First-principles data

r²SCAN run on Y4Mg5Zr (P4/mmm, tetragonal) finished: states at the Fermi level per eV per atom of its element (Y 4d) = 1.33, states at the Fermi level per eV per atom of its element (Zr 4d) = 0.88